Calculations on Gd substituting for Nb in A15 Nb3Ge in Pm-3n (1 in 24) with r2SCAN yield a density of states within about 0.4 eV of the Fermi level of 0.981 states/eV per atom, a spin polarisation near the Fermi level of -0.07 %, a net spin moment of the cell of 9.32 μB and a largest spin moment on one atom of 7.235 μB.
Calculations on I substituting for Te (site 1 of 2) in Sc4SbTe3 in C2/m (1 in 18) with r2SCAN yield a density of states within about 0.4 eV of the Fermi level of 0.695 states/eV per atom.
With N12, we obtain for a neutral missing gold atom (next to 2 Ag and 10 Au) in Au$_{7}$Ag$_{2}$ in P-31m, No. 162 (supercell of 27 atoms) (remark: doubtful) a density of states within about 0.4 eV of the Fermi level of 0.330 states/eV per atom.
Calculations on tin-site gold in Cu$_{3}$Sn in P6$_{3}$/mmc, No. 194 (with 16.7% gold) with HSEsol yield a density of states within about 0.4 eV of the Fermi level of 0.225 states/eV per atom.
With r2SCAN, we obtain for a neutral missing nickel atom (site 3 of 3) in PtNi$_{5}$Al$_{6}$ in P4/mmm, No. 123 (supercell of 48 atoms) a density of states within about 0.4 eV of the Fermi level of 0.402 states/eV per atom.
With r2SCAN, we obtain for neutral zirconium on the copper site in HfZrCu$_{2}$Sn$_{4}$ in P4mm, No. 99 (supercell of 32 atoms) a density of states within about 0.4 eV of the Fermi level of 0.395 states/eV per atom.
Calculations on Y2CuO4 in Cmce with HSE06 yield a density of states within about 0.4 eV of the Fermi level of 0.106 states/eV per atom.
With SG4, we obtain for BaCu$_{2}$Al$_{3}$ in P6/mmm, No. 191 a density of states within about 0.4 eV of the Fermi level of 0.383 states/eV per atom.